First-principles data

NC-Si-Si-F surface dimer (ε = +1%); Quantum ESPRESSO (PBE, equivalent core); ΔBE(Si 2p, right atom): 1.01 eV